Sn<sub>2</sub>Mn<sub>2</sub>Ba (No. 139) was studied in vdW-DF2, where its density of states within about 0.2 eV of the Fermi level equals 0.368 states/eV per atom and its largest spin moment on one atom equals 3.791 μB.